Computed values

r2SCAN predicts that substitutional Bi on the As site at the As-core 30° Shockley partial in gallium monoarsenide in F-43m (Burgers vector 1/6⟨112⟩, line along ⟨110⟩, glide plane (111), core structure: glide set, with its core atoms paired along the line, one defect per 16.0 Å of line) has a dNN(Bi) at the dislocation core, q = 0 of 2.63 Å, a Löwdin charge on Bi at the dislocation core in charge state 0 of 0.33 e, a lowest-energy site to core center distance (q = 0) of 1.0 Å and a ΔV/V (Voronoi) of its most favorable site in the clean core (q = 0) of 4.6 %.